Simulation summary

Si on Hf's site next to Zr on Hf's site in HfO2 [Pca21] (charge +1, spin 1/2, about C1 symmetry, nucleus: Si with 6 O at 1.78 to 1.87 Å, part of the defect, 1.78 Å from the atom with the most spin) was studied in r2SCAN on HSE06 geometries (remark: the electron may be partly the host's own), where its Voronoi spin population of the atom equals -0.013 electrons. A C atom (in C3H7O; bonded to H, O and 2 C) of reacted iPrOH (split into C3H7O (on Ta) and H (on Ta)) on pristine tantalum (110) substrate (coverage 0.81 × 10¹⁴ cm⁻²) was studied in PBEsol ΔSCF on r2SCAN+rVV10 geometries (remark: not checked against measurements; other products may be lower), where its core-level C 1s binding-energy shift (relative to C bonded to H, O and 2 C in gaseous iPrOH, after adding the adsorbate-free surface's work function) equals -1.04 eV. Within r2SCAN+rVV10, the reaction Bi(CH3)3(g) → Bi(CH3)2* + CH3* (dissociative adsorption; Bi(CH3)2 goes to the As atom and CH3 to the In atom) at two bonded surface atoms (bare In and bare As) on clean InAs(110) (1.57 nm² cell) (remark: not checked against measurements) is found to have an adsorption energy prior to reaction, negative for binding of -0.84 eV and a reaction energy ΔE, separated reactants → product of -1.22 eV. N on O's site near the interface of SiO2 on Si(001) (0.3 Å into the Si from interface 2, at a site bonded to 2 Si, Fermi level at the VBM of Si, against N2 molecules and O2 molecules) was studied in HSE06 (remark: one site in one model; not checked against measurements), where its E^f (q = 0) equals 4.25 eV and its E^f (q = -1) equals 4.60 eV. Within PBEsol on r2SCAN+rVV10 geometries, the Ruddlesden-Popper phase Ba₄Hf₃O₁₀ ((001) film, +2% epitaxial strain, I4/mmm phase, ideal RP cell axes, a ≤ b) (remark: not checked against measurements; functionals give different space groups) is found to have an average BEC of Ba along a of 2.64 e, an average Born effective charge of Ba along the b axis of 2.64 e, a mean Z*cc(Ba) of 2.89 e, an average BEC of Hf along a of 5.68 e, an average Born effective charge of Hf along the b axis of 5.68 e and a mean Z*cc(Hf) of 5.68 e. Within r2SCAN, an O atom (bonded to 1 In and 2 Zn; to 2 In and 2 Zn without the defect; 2.34 Å from the defect) at interstitial H (charge +1; as a hydroxyl; nearest metals In at 2.6 Å, In at 2.6 Å, In at 2.8 Å, Zn at 2.9 Å and Zn at 3.1 Å) in amorphous indium-zinc oxide (1:1 In:Zn) (remark: not checked against measurements; a learned potential made the glass; without the cell's charged background, about 0.2 eV higher per unit of positive charge; with the core hole its sign may differ) is found to have an initial-state O 1s core-level binding energy shift relative to the O average in the defect-free film of -0.24 eV and an initial-state O 1s core-level shift (CLS) from the same atom's binding energy in the pristine structure of -0.30 eV. Within PBEsol on HSE06 geometries, Ge incorporated on the Al sublattice adjacent to Y incorporated on the Al sublattice in alpha-Al₂O₃ (charge 0, spin 1/2, about C3 symmetry, nucleus: Ge with 6 O at 1.98 to 2.12 Å, part of the defect and with the most spin) (remark: this charge is never the stable one) is found to have a ⁷³Ge NQCC (eQV_zz/h) of -8.63 MHz and a Voronoi spin population of the atom of 0.362 electrons. the product complex of the gas-phase ligand exchange Cu(dmap)2 + Zn(C2H5)2 → Cu(C2H5)(dmap) + Zn(C2H5)(dmap) (doublet; dmap: 1-dimethylamino-2-propoxide) was studied in ωB97X-D3(BJ), where its Zn-O internuclear distance for the bond formed in going from reactants to products equals 2.02 Å and its Mayer bond order of the new Zn–O bond made by the reaction equals 0.34.